Simulation summary

[RPBE] ordered Sc₀.₅In₀.₅N [P3m1]: theoretical electronic band gap = 1.4 eV
[PBEsol] LiNbO3 [P21/c], -1.5% uniaxial strain along [100]: E_strain = 0.472 meV per atom, uniaxial stress (+ tensile, − compressive) = -0.867 GPa
[r2SCAN] Os₃LaSi₂ [P6/mmm], uniaxial strain ε = +2% along [11-20] (remark: doubtful): density of electronic states g(E) within roughly 0.2 eV on either side of the Fermi level = 0.803 states/eV per atom
[PBE+D3(BJ)] B₄N₃As [Pmm2], cell parameters taken from B₄N₃P: mean nearest-neighbour distance = 1.506 Å, mean distance between the arsenic site and the 3 closest atoms = 1.745 Å